{"formula": "trigonal Sn₃STe₂", "sg": "P3̄m1", "xc": "PET-OMAD-S (machine-learned potential)", "formation energy [eV/atom]": -0.34}